formula & space group & system & theory & remark & result \\
\hline
tetragonal Cu4Pt5Mo & P4/mmm & - & PET-OMAD-S (machine-learned potential) & - & atomic volume 13.6 Å³ per atom \\
TlF & - & film, in (010) orientation,, ~9 Å thick, outermost Tl replaced by Cs & HSE & - & calculated E_g (direct) 4.380 eV \\
tetragonal SnCo8 & I4/mmm & - & MACE-MPA-0 (machine-learned potential) & without LO-TO splitting & maximum zone-center phonon frequency (no LO-TO splitting) 233 cm^-1 \\
Ruddlesden-Popper Ba2SnO4 & I4/mmm & Sr substituting for Ba, 1 in 10 & GGA-PBEsol & - & calculated largest energy gap near the Fermi level 2.807 eV; calculated energy of the lowest unoccupied state relative to the highest occupied state 2.807 eV \\
Sn7Ge9 & P1 & - & HSE & - & calculated energy of the lowest unoccupied state relative to the highest occupied state 0.000 eV \\
orthorhombic ordered Si0.5Ge0.5 & Imm2 & neutral germanium-site vacancy (VGe) (next to 3 Ge and 1 Si), 32-atom host supercell, Ge-rich regime & LDA & - & formation enthalpy 2.77 eV \\
monoclinic SnCuScS3 & P21/m & zinc atom occupying a copper lattice site (ZnCu), 1 out of 6 & r²SCAN+SOC & doubtful: it includes the strain energy of another functional's geometry & ΔE_sub 0.40 eV \\
orthorhombic Sn2CuNiPd4 & Pmmm & - & r²SCAN & - & DOS within ~0.4 eV of E_F 0.389 states/eV per atom \\
trigonal In2Ag7Au3 & P3m1 & - & r²SCAN & - & a 3.002 Å; unit cell dimension c 28.22 Å \\
monoclinic ordered Mg2Sn0.5Si0.5O4 & C2/m & neutral tin-on-magnesium antisite (SnMg) (4-fold site), 28-site supercell & GGA-PBEsol & - & calculated largest energy gap near the Fermi level 1.531 eV; calculated energy of the lowest unoccupied state relative to the highest occupied state 1.531 eV \\
orthorhombic Zn2Hg5Te7 & F222 & aluminum atom occupying a mercury lattice site (AlHg) (site 1 of 3), 1 out of 10 & r²SCAN & - & a 6.429 Å; unit-cell parameter b 6.428 Å; unit cell dimension c 45.23 Å; mean dopant–neighbour distance over the 4 closest atoms 2.652 Å; lattice volume change on a per-atom basis -0.210 % \\
monoclinic InPt2Ba2(0 1 0) slab & C2/c & t_film = 9.3 Å & HSE & doubtful: it includes the strain energy of another functional's geometry & surface energy γ 0.75 J/m² \\
tetragonal ZrHf2Mg & P4mm & zinc atom occupying a magnesium lattice site (ZnMg), 1 out of 9 & HSE12 & - & DOS within ~0.4 eV of E_F 0.641 states/eV per atom \\
La9In3C2 & P-3m1 & neutral In interstitial, 28-atom cell & vdW-DF2 & - & DOS within ~0.4 eV of E_F 0.893 states/eV per atom \\
Zn2Ag2La & - & film, in (100) orientation,, ~8 Å thick, indexed on the ordered crystal's axes, outermost Ag replaced by Hg & GGA-PBEsol & - & average distance from each atom to its closest neighbor 2.660 Å; thickness d from the bottommost to the topmost atom 6.507 Å; substituent–host nearest-neighbor distance in the film 2.668 Å \\
Zr3Rh2AuAl3 & P-62m & (10-10) surface, 18.8 Å film & r²SCAN+SOC & - & work function Φ 3.89 eV \\
A15 Ta3Au & Pm-3n & Ru substituting for Au, 1 in 8 & r²SCAN & - & DOS within ~0.4 eV of E_F 0.982 states/eV per atom \\
orthorhombic Ta3B4 & Immm & hafnium atom occupying a tantalum lattice site (HfTa) (7-fold site), 1 out of 15 & r²SCAN & - & a 3.134 Å; unit-cell parameter b 3.297 Å; unit cell dimension c 14.05 Å; mean dopant–neighbour distance over the 7 closest atoms 2.425 Å; lattice volume change on a per-atom basis 0.659 % \\
cubic InIr4Se8(0 0 1) slab & F-43m & t_film = 15.9 Å & PET-MAD-S 1.6 (machine-learned potential) & - & surface energy γ 0.44 J/m² \\
La2Y3ScTe6 & C2/m & Bi substituting for Y (site 2 of 2), 16.7% Bi & GGA-PBEsol & - & a 19.38 Å; unit-cell parameter b 4.369 Å; unit cell dimension c 8.608 Å; mean dopant–neighbour distance over the 6 closest atoms 3.232 Å; lattice volume change on a per-atom basis 2.144 % \\
rhombohedral AlCoMo3Nb3 & R3 & gold atom occupying a cobalt lattice site (AuCo), 1 out of 4 & r²SCAN & - & ΔE_sub -0.25 eV \\
tetragonal InCuPt6 & P4/mmm & neutral platinum-site vacancy (VPt) (next to 4 Cu and 8 Pt), 32-atom cell, chemical potentials of the pure elements & r²SCAN & - & formation enthalpy 1.58 eV \\
triclinic Al3Cu2Ir2Ru3 & P-1 & neutral ruthenium-site vacancy (VRu) (14-fold site), 30-atom cell, chemical potentials of the pure elements & r²SCAN+SOC & doubtful: it includes the strain energy of another functional's geometry & formation enthalpy 1.11 eV \\
trigonal HgCd2SeTe2 & P3m1 & zinc atom occupying a mercury lattice site (ZnHg) (next to 4 Te), 25% Zn substitution & r²SCAN & - & a 4.521 Å; unit cell dimension c 22.12 Å; mean dopant–neighbour distance over the 4 closest atoms 2.706 Å; lattice volume change on a per-atom basis -1.707 % \\